[BEEF-vdW on rescaled rev-vdW-DF2 geometries] one As solute atom at a top-plane substitutional site of the Ru(10-15) stepped surface (remark: the same calculation in rev-vdW-DF2 missed its lab check on pure metals): substitutional incorporation energy (As source: gaseous AsH3 minus 3/2 H2, Ru sink: crystalline Ru) = -2.97 eV, E_seg (vs. equivalent site 3.9 Å deep, negative when this site is preferred) = -3.02 eV
[r²SCAN + T-matrix and Boltzmann transport] indium(III) arsenide (InAs), Sb substituting for As, 1e20 neutral defects per cm³ at 300 K, in the relaxation time approximation (remark: this method missed its lab check; the host's gap nearly or wholly closes in this functional): ν at 50% cumulative κL = 1.0 THz, phonon mean free path at 50% cumulative thermal conductivity = 360 nm
[r²SCAN+rVV10] adsorbate-free Si0.25Ge0.75(001)-(2×1) with its in-plane lattice constrained to that of Si (−3.0%), reaction SiH4(g) → SiH3* + H* (dissociative adsorption) at the two atoms of one dimer (bare Si and bare Si), 2.36 nm² supercell (remark: one random arrangement of the alloy): Si-Si internuclear distance across the new bond in the optimized product structure = 2.33 Å, H-Si bond length of the newly formed bond in the product = 1.49 Å
[r²SCAN] amorphous In-Zn oxide (In:Zn = 1:5), O atom (bonded to 1 In and 3 Zn; 2.86 Å from the defect) at an O vacancy (charge 0; the missing O was bonded to 4 Zn; nearest metals Zn at 1.5 Å, Zn at 1.8 Å, Zn at 2.0 Å, Zn at 2.4 Å and Zn at 3.2 Å) (remark: such values missed their lab check; a learned potential made the glass): nuclear quadrupole coupling constant C_Q of ¹⁷O = -1.57 MHz, quadrupolar asymmetry parameter ηQ = 0.58
[GGA-PBEsol] Si(100)-(2×1) with the dangling bond of each dimer atom saturated by H, band of the bend of SiH bonded to three Si (8 modes per cell) at the reacting site before the step Si-H* + RuCp2 → Si-Ru(C5H5)* + CpH, 1.2 nm² surface cell (remark: not checked against measurements; rough, from few k-points): integrated IR absorption intensity per cell, summed over both in-plane polarisations = 2300 km/mol
[rev-vdW-DF2 on r²SCAN+rVV10 geometries] amorphous HfAl2O5, reaction Al-O + H2O → Al-OH + H-O of one molecule with one Al-O bond, at one 1.75 Å bond picked as typical, with the attacked Al bonded to 4 O, and the leaving O to 1 Al and 2 Hf at angles of 96° and 126° to the bond (remark: barely checked against measurements; a learned potential made the glass; other bonds change too; probably about 0.2 eV too low, to judge by coupled cluster on molecules; the search is unsure in glasses with a metal; the attacked bond doesn't fully break; includes a lasting rearrangement of the glass): saddle-point energy (isolated molecule + pristine glass taken as zero) = 1.41 eV
[PBEsol on HSE06 geometries] 4H-carborundum, C monovacancy, 4H polytype, charge -1, spin 1/2, on the quasi-cubic site of C, about Cs symmetry, nucleus: Si with 3 C at 1.88 to 1.93 Å, with the most spin, mean of 2 alike (remark: the isotropic part lacks core polarization): ²⁹Si Fermi contact term = -251 MHz, b(²⁹Si) (A∥ = a + 2b) = -24.8 MHz
[B2GP-PLYP-D3(BJ)//ωB97X-D3(BJ)] gas-phase dissociation GeCl2(OEt) → GeCl(OEt) + Cl (remark: not checked against measurements): dissociation energy at 0 K = 1.81 eV
[ωB97X-D3(BJ)] gaseous Ca(OH)⁺, singlet, cation of: hydroxocalcium: Ca Hirshfeld charge = 1.32 e, Hirshfeld charge of the hydroxo ligand = -0.32 e
[HSE06-D3(BJ)//r²SCAN+rVV10] (100) HfF4 surface, ligand transfer F* + B(CH3)3 → CH3* + BF(CH3)2, which hands CH3 to a top Hf atom (originally bonded to 6 F), 1.52 nm² supercell (remark: r2SCAN+rVV10 missed its lab check on barriers): energy barrier from the adsorbed state = 0.51 eV, ΔETS (relative to the separated reactants) = 0.15 eV, backward barrier from the adsorbed product state = 0.21 eV, effective activation energy Ea,eff (largest uphill climb from any state to a later one, desorption included) = 1.00 eV
[PBE0-D3(BJ)//ωB97X-D3(BJ)] gaseous TiCpF, name: (cyclopentadienyl)fluorotitanium (remark: the singlet is spin-contaminated, so the true gap is probably about twice this): triplet-to-singlet electronic energy change = 0.28 eV
[r²SCAN+rVV10] 1L-MoS2 after S → F exchange of 11.5 S per nm², 1.40 nm² supercell: no. of broken back bonds (whole cell) = 0.0
[LAK on r²SCAN geometries] non-crystalline In–Ga–Zn oxide with [In]:[Ga]:[Zn] = 1:3:2, O atom (bonded to 2 Ga and 1 Zn; 3.64 Å from the defect) at interstitial H (charge +1; as a hydroxyl; nearest metals Ga at 2.4 Å, Zn at 2.5 Å, Zn at 2.8 Å, Zn at 2.9 Å and Zn at 2.9 Å) (remark: such values missed their lab check; a learned potential made the glass): nuclear quadrupole coupling constant C_Q of ¹⁷O = 4.62 MHz
[PBE0-D4//rev-vdW-DF2] sublimation Zn2(C5Me5)2(s) → Zn2(C5Me5)2(g), crystalline molecular solid, P-1 symmetry, primitive-cell Z = 2 (remark: the same calculation in rev-vdW-DF2 missed its lab check on differences between like compounds): magnitude of the static lattice energy (vibrations neglected) = 115.5 kJ mol⁻¹, heat of sublimation at 298 K = 112.0 kJ mol⁻¹, DFT-D4 dispersion term in the electronic sublimation energy = 146.4 kJ mol⁻¹
[r²SCAN-D4//PBE0-D3(BJ)] gas-phase reaction NiHCl → Ni + HCl (remark: not checked against measurements; the saddle lies below the separated products; the program warned about an electronic state): ΔH^‡(298 K), single step = 156.1 kJ mol⁻¹
[HSE] gallium(III) antimonide (GaSb), B substituting for Ga, using elemental reference phases for the atomic chemical potentials (remark: an unsure finite-size correction; not checked against measurements): defect formation energy E^f for a mid-gap Fermi level = 1.84 eV, preferred defect charge q with the electron chemical potential at mid-gap = 0.00 e, charge-state 0 formation energy (EF at the VB maximum) = 1.84 eV
[ωB97M-V//ωB97X-D3(BJ)] the gas-phase ion-pair formation e⁻ + InMe2(iBu) → InMe2⁻ + iBu⁺ (rearranged) + e⁻ (remark: not checked against measurements): thermodynamic threshold (T = 0 K) = 7.74 eV
[HSE] N substituting for O in a stack of amorphous Al2O3 sandwiched between Mo(110) electrodes, with 6.2 nm⁻² of excess O, 1.0 Å from the outermost electrode layer at interface 1, site with 1 Al + 3 Mo nearest neighbours, areal density 8.9×10¹³ cm⁻² (remark: one site in one model; the defect moves or rebonds away from this site; includes a wider rearrangement of the stack; only its sign was checked against measurements): electron injection barrier shift (positive = EWF increase) = 0.14 eV
[r²SCAN+rVV10] Gd,F-codoped monoclinic ZrO2 (P21/c) with Gd on 12.5% of cation sites and F on 6.25% of anion sites, 0 GPa, Zr28Gd4O60F4 quasirandom supercell, single configuration: crystallographic density = 6.062 g/cm3, effective IR-active phonon frequency = 337 1/cm
[r²SCAN+rVV10] a 5-atom Mo cluster on Mo(110), lowest heaped or upright form: shortest Mo-Mo distance in the cluster = 2.33 Å, shortest bond length to surface Mo = 2.41 Å, cluster charge by Bader (QTAIM) partitioning = -0.18 e, μ_spin(cluster), Hirshfeld = 0.0 Bohr magnetons, cluster–substrate binding energy excluding the relaxation of the detached cluster (positive = bound) = 16.83 eV
[r²SCAN ΔSCF on r²SCAN+rVV10 geometries] bare NiSi(010), in the setting Pnma, whose b is the shortest axis, surface Si atom (bonded to 4 Ni and Si, and to Cl and W of the adsorbate; 0.2 Å above the adsorbate-free surface's top heavy atom) beside intact adsorbed WOCl4, coverage 0.89 per nm² (remark: its lab check passed, but had no case like this; the thin slab distorts; the surface is metastable, as it has a lower form; at best metastable, as a reacted form is lower): Si 2p3/2 binding energy (referenced to the Fermi level, calibrated to one measured line) = 99.73 eV, EB(Si 2p3/2) − EB(substrate Si 2p3/2) = 0.16 eV, Si 2p3/2 BE shift from the substrate line (initial-state part only) = 0.16 eV, screening component of the substrate-referenced silicon 2p3/2 binding-energy shift = 0.00 eV
[PBE0-D3(BJ)//ωB97X-D3(BJ)] gas-phase dissociative ionization e⁻ + Nb(NtBu) → Nb⁺ + NtBu + 2 e⁻ (remark: not checked against measurements; an atom's spin-orbit lowering may be too small): thermodynamic threshold (T = 0 K) = 11.97 eV
[HSE06 on r²SCAN+rVV10 geometries] zinc blende Zn0.67Mg0.33O with Ti on 2.08% of the cation sites and compensating vacancies on 2.08% of the cation sites, stress-free, one quasi-random Zn30Mg16TiO48 cell (remark: not checked against measurements): energy relative to the wurtzite phase = 39.1 meV per formula unit
[rev-vdW-DF2] solid Al(C3H9As)Br3 (C3H9As has SMILES C[As](C)C), hypothetical molecular crystal built by substitution into the Ga analogue's structure, P21/m, 2 f.u. per primitive cell (remark: this method missed its lab check on differences between like compounds; this functional's sublimation energies depend on the pseudopotentials): magnitude of the static lattice energy (vibrations neglected) = 107.0 kJ mol⁻¹, heat of sublimation at 298 K = 102.4 kJ mol⁻¹, energy cost of breaking up the lattice into free molecules without geometry relaxation = 120.1 kJ mol⁻¹, ΔE_intra (crystal conformation → relaxed gas-phase conformation) = -13.1 kJ mol⁻¹